Calculated properties

Q: What does DFT (PBE) give for Al3 As1 Sb2 (P3m1) (+1.5% isotropic strain within the (11-20) plane)?
A: The lattice strain perpendicular to the (11-20) planes is -0.833 %.

Task: estimate the DFT (PBE) result for Zn3SSeTe (P3m1) (+1.5% biaxial strain in the (11-20) plane).
Answer: lattice strain perpendicular to the (11-20) planes -1.073 %

Task: estimate the DFT (PBE) result for lanthanum yttriate (P3m1) (-2.4% isotropic strain within the (11-20) plane).
Answer: lattice strain perpendicular to the (11-20) planes 2.525 %

Task: estimate the DFT (PBEsol) result for wurtzite MgSe (P63mc) (+1.5% biaxial strain in the (11-20) plane).
Answer: lattice strain perpendicular to the (11-20) planes -1.564 %

Task: estimate the DFT (PBE) result for Ge5 Si4 Sn1 (R3m) (-1% isotropic strain within the (11-20) plane).
Answer: lattice strain perpendicular to the (11-20) planes 0.554 %

Q: What does DFT (PBE) give for Al1 Co6 Mo1 (P-6m2) (+1.6% isotropic strain within the (11-20) plane)?
A: The lattice strain perpendicular to the (11-20) planes is -1.304 %.

Q: What does DFT (PBEsol) give for wurtzite cadmium monoxide (-2% isotropic strain within the (11-20) plane)?
A: The lattice strain perpendicular to the (11-20) planes is 2.861 %.

Task: estimate the DFT (r2SCAN) result for alpha-trimagnesium diantimonide (-0.5% isotropic strain within the (11-20) plane).
Answer: lattice strain perpendicular to the (11-20) planes 0.389 %